DFT results

Formula; Space group; lab value; Functional; Result
CoRuRh2; P4/mmm; -; DFT-r2SCAN; "real part of the dielectric constant at a wavelength of 633 nm -28; imaginary permittivity ε″ at 633 nm 37"
Li3NpS3; R-3; -; DFT-HSE06; calculated band gap E_g 2.54 eV
Ti4V2Ga3; C2/m; -; DFT-r2SCAN; N(E_F) 0.71 per eV per atom
YNiSb; P63mc; -; DFT-r2SCAN; "small-sphere absorption in water over the 400–700 nm range 13 μm²/μm³; small-sphere absorption in water over the 700–1350 nm range 2.2 μm²/μm³"
SiO2; C2221; SiO2 (phase not stated): formation enthalpy = -910.9 kJ/mol (298 K); DFT-r2SCAN; E_f -3.01 eV atom⁻¹
C20H10O4; P-1; -; r2SCAN+rVV10; "electron occupation of the 2p subshell per carbon atom 2.7; occupied C 2p band center relative to the valence band maximum -5.11 eV; electron occupation of the 1s subshell per hydrogen atom 0.7; occupied H 1s band center relative to the valence band maximum -5.86 eV; electron occupation of the 2p subshell per oxygen atom 4.5; occupied O 2p band center relative to the valence band maximum -4.30 eV"
Y6PN2S3; C2/m; -; DFT-r2SCAN; C46 -9.5 GPa
Y4NiIn; F-43m; -; DFT-r2SCAN; "Y 4d contribution to N(E_F) in states per eV per Y atom 1.02; Ni 3d contribution to N(E_F) in states per eV per Ni atom 0.36; In 5s contribution to N(E_F) in states per eV per In atom 0.025; In 5p contribution to N(E_F) in states per eV per In atom 0.43"
Ru2Ir3; C2/c; -; DFT-r2SCAN; "real part of the dielectric constant at a wavelength of 633 nm 1.3; imaginary permittivity ε″ at 633 nm 36"
CrNi3Pt; C2/m; -; DFT-r2SCAN; "Cr-projected spin moment magnitude from a calculation with spin-orbit coupling 2.69 μ_B; Pt-projected spin moment magnitude from a calculation with spin-orbit coupling 0.15 μ_B; net μ_spin (SOC) 2.11 μB per formula unit"
La9In2Sn; P4/mmm; -; DFT-r2SCAN; "La 5d contribution to N(E_F) in states per eV per La atom 1.16; La 4f contribution to N(E_F) in states per eV per La atom 0.12; In 5s contribution to N(E_F) in states per eV per In atom 0.008; In 5p contribution to N(E_F) in states per eV per In atom 0.43; Sn 5s contribution to N(E_F) in states per eV per Sn atom 0.008; Sn 5p contribution to N(E_F) in states per eV per Sn atom 0.17"
Y2CuO4; I4/mmm; -; DFT-r2SCAN; "density of states effective mass for electrons 2.5 m_0; effective density of states for electrons at T = 300 K 1e+20 per cm³; energy separation to the next conduction band of the same spin 4.38 eV; hole mass 0.48 m_0; density of states effective mass of holes 2.7 m_0; N_v at 300 K 1.1e+20 per cm³"